* Hf1 O4 W1 (P4/nmm), (100) facet, 5.3 Å thick film: r2SCAN meta-GGA (remark: doubtful: the cells may differ in a second way, such as a distortion that only some of them made, so their differences needn't come from the stated change) shortest interatomic distance d_min 2.005 angstrom
* Ir1 Mo3 Ta4 (Pmmm): r2SCAN meta-GGA (remark: doubtful: the average over energy may be far from the value at the Fermi level itself, and can even change the other way) density of electronic states g(E) within roughly 0.4 eV on either side of the Fermi level 0.519 states/eV per atom
* Ba1 Bi1 F1 Mg1 (P4/nmm), (100) facet, 11.6 Å thick film: HISS+SOC electron affinity 2.36 eV
* rock salt strontium sulfide: revTPSS (remark: doubtful: it includes the strain energy of another functional's geometry) E_form -2.27 eV atom⁻¹ [lab value: formation enthalpy = -452.7 kJ/mol (cubic, 298 K)]
* copper(II) tetracyanoborate (C2/m), two-dimensional crystal, 2-layer slab: HSE06+D3 electron affinity 6.26 eV
* Ga5Al3P2As6 (Pm), neutral As-on-P antisite (next to 1 Al and 3 Ga), 32-atom cell: r2SCAN meta-GGA mean outward displacement of first-shell atoms from the defect site 0.053 angstrom, max. displacement of host atoms 0.067 angstrom
* As3 Ca3 Cu6 P2 Sb1 (P31m): DFT (PBEsol) density of electronic states g(E) within roughly 0.4 eV on either side of the Fermi level 0.587 states/eV per atom, formation energy referenced to the P3m1 phases of CaCu2AsSb and CaCu2AsP 1.14 meV/atom
* Ti3VPdSi3 (Pm), neutral Pd vacancy, 32-atom cell, from the pure elements: r2SCAN meta-GGA E_form 1.74 eV
* Cr6 Ge6 Zr1 (P6/mmm): PET-OMat-S (machine-learned potential) bulk modulus B 160 GPa
* Co1 Pd2 Pt2 (I4/mmm), (110) facet, 5.7 Å thick film: HSE06 hybrid DFT work function φ 5.02 eV
* Cd1 K2 N12 (C2/m), neutral K vacancy, 45-atom cell, μi = μi(pure element): r2SCAN meta-GGA (remark: doubtful: it includes the strain energy of another functional's geometry) E_form 4.52 eV
* Sb2S3 (P21/c), sheet, 2 layers: HISS IP 6.57 eV